First-principles data

[PBEsol] BiO6Pb2Ta in C2/m: softest optical mode frequency at q = 0 (negative if unstable) = -52.02 cm-1
[r2SCAN] TaNb2VN4 in Pmm2: softest optical mode frequency at q = 0 (negative if unstable) = 181.6 cm-1
[r2SCAN] Se3Sr2 in P-1: softest optical mode frequency at q = 0 (negative if unstable) = 53.27 cm-1, average high-frequency dielectric constant = 6.678, long-wavelength index of refraction (isotropic average) = 2.584
[PET-OMat-S (machine-learned potential)] CrRhTi2 in P4/mmm: softest optical mode frequency at q = 0 (negative if unstable) = 157.3 cm-1
[SevenNet-l3i5 (machine-learned potential)] Co2CrCuN in P4/mmm: softest optical mode frequency at q = 0 (negative if unstable) = 98.78 cm-1
[PBEsol] PbNb6O16 in Amm2: softest optical mode frequency at q = 0 (negative if unstable) = -178.5 cm-1, average high-frequency dielectric constant = 6.827, long-wavelength index of refraction (isotropic average) = 2.613
[r2SCAN+D3(BJ)] AgF6S16Sb in C2/c, at 0.5 GPa: softest optical mode frequency at q = 0 (negative if unstable) = 25.22 cm-1
[MACE-MPA-0 (machine-learned potential)] As3CuGe2 in Cc: softest optical mode frequency at q = 0 (negative if unstable) = 44.96 cm-1
[MACE-MPA-0 (machine-learned potential)] B3Rh2 in P6_3/mmc (remark: doubtful: it relaxed to a cell whose proportions differ from the given one's by over 8%): softest optical mode frequency at q = 0 (negative if unstable) = 83.60 cm-1
[EAM (force field)] TaPt4Ni4 in I4/mmm: softest optical mode frequency at q = 0 (negative if unstable) = 67.57 cm-1
[MACE-MPA-0 (machine-learned potential)] BaN2NbO8 in P-3m1: softest optical mode frequency at q = 0 (negative if unstable) = -125.0 cm-1
[MACE-MPA-0 (machine-learned potential)] CoAg2AuIn2 in P-4m2: softest optical mode frequency at q = 0 (negative if unstable) = 42.76 cm-1
[SevenNet-l3i5 (machine-learned potential)] Hf2MnSe4 in C2/m: softest optical mode frequency at q = 0 (negative if unstable) = 54.53 cm-1
[PET-MAD-S 1.6 (machine-learned potential)] In4Al2Sb3As3 in P3m1: softest optical mode frequency at q = 0 (negative if unstable) = 25.77 cm-1
[PBEsol] MgN2Sn in R-3m: softest optical mode frequency at q = 0 (negative if unstable) = 188.8 cm-1
[HSE06] IrTa4 in I4/m: softest optical mode frequency at q = 0 (negative if unstable) = 99.78 cm-1
[PBEsol] Ba3ZnAs2O in P4/mmm: softest optical mode frequency at q = 0 (negative if unstable) = -128.6 cm-1
[PET-OMAD-S (machine-learned potential)] CdPb3S3Se in R3m: softest optical mode frequency at q = 0 (negative if unstable) = 40.42 cm-1
[PET-OMAD-S (machine-learned potential)] BaSi2SrZn2 in P-6m2: softest optical mode frequency at q = 0 (negative if unstable) = 21.79 cm-1
[PBEsol] As2B4NP in P-4m2: softest optical mode frequency at q = 0 (negative if unstable) = 54.83 cm-1, onset energy of strong light absorption (abs. coeff. 10/μm) = 3.523 eV, optical reflectance for 589 nm light = 28.56 %, refractive index at a wavelength of 589 nm = 3.289, extinction coefficient at 589 nm = 0.141, refractive index at a wavelength of 193 nm = 3.479
[PBEsol] Cu2WZn in P4/mmm: softest optical mode frequency at q = 0 (negative if unstable) = 116.3 cm-1
[r2SCAN+D4] Cl2Xe in I4/mmm: softest optical mode frequency at q = 0 (negative if unstable) = 57.09 cm-1, average high-frequency dielectric constant = 2.367, long-wavelength index of refraction (isotropic average) = 1.539, birefringence (n_e − n_o) = 0.372
[rVV10] C5H5ClIP in P2_1/m: softest optical mode frequency at q = 0 (negative if unstable) = 14.67 cm-1
[PBEsol] AgF2Li in Pmma (remark: doubtful: it relaxed to a cell whose proportions differ from the given one's by over 8%): softest optical mode frequency at q = 0 (negative if unstable) = -203.5 cm-1